formula	symmetry	case	theory	remark	E_f [eV]
VMnAl2	P4/mmm	neutral Al-on-V antisite, 32-atom cell, from the pure elements	r2SCAN+rVV10	doubtful: it includes the strain energy of another functional's geometry	0.09
NiNbO4	I41md	neutral V_{O} (next to 1 Nb and 2 Ni), 36-atom supercell, referenced to the pure elements	optB88-vdW	doubtful: it includes the strain energy of another functional's geometry	2.42
Ta2Mn	I4/mmm	neutral V_{Mn}, supercell size: 27 atoms, chemical potential limit: Ta-rich	PET-MAD-S 1.6 (machine-learned potential)	-	1.78
NbSi4C5	R3m	neutral V_{C} (site 4 of 5), 40-atom supercell, referenced to the pure elements	PET-MAD-S 1.6 (machine-learned potential)	-	2.41
La2Ni2Ga	Cmmm	neutral Ni vacancy, 30-atom cell, from the pure elements	SOGGA	doubtful: it includes the strain energy of another functional's geometry	0.73
Ni3Au2CuSn6	P-3m1	neutral V_{Ni} (next to 2 Au and 6 Sn), 36-atom supercell, referenced to the pure elements	GGA-PBEsol	-	0.60
MgLaPtGe2	I-4m2	neutral La_{Mg}, 25-atom supercell, referenced to the pure elements	GGA-PBEsol	-	1.20
Sc3Te4	Cmmm	neutral V_{Te} (4-fold site), supercell size: 28 atoms, chemical potential limit: Sc-rich	GGA-PBEsol	-	1.26
Nb3MoN4	P-6m2	neutral Mo_{Nb} (site 2 of 2), 32-atom supercell, referenced to the pure elements	GGA-PBEsol	-	1.89
CaAu10Ag2	P-1	neutral Au_{Ag}, 26-atom supercell, referenced to the pure elements	GGA-PBEsol	-	-0.06
Ba2SrInO	P4/mmm	neutral V_{Ba}, 40-atom supercell, referenced to the pure elements	HSE	doubtful: it includes the strain energy of another functional's geometry	1.50
CaAu2GaGe	P4/nmm	neutral V_{Ge}, 30-atom supercell, referenced to the pure elements	GGA-PBEsol	-	1.28
Ba2IrO6	P63mc	neutral Ir vacancy, 54-atom cell, from the pure elements	PET-OMAD-S (machine-learned potential)	-	10.32
Ca2Pd3Ag	R-3m	neutral V_{Pd}, 24-atom supercell, referenced to the pure elements	GGA-PBEsol	-	1.89
AuCuIn4	P4/mmm	neutral V_{Au}, 24-atom supercell, referenced to the pure elements	vdW-DF2	doubtful: it includes the strain energy of another functional's geometry	-0.18
Zn6InGa8	R-3	neutral Ga vacancy (next to 6 Ga, 1 In and 3 Zn), 30-atom cell, from the pure elements	TM	doubtful: it includes the strain energy of another functional's geometry	0.50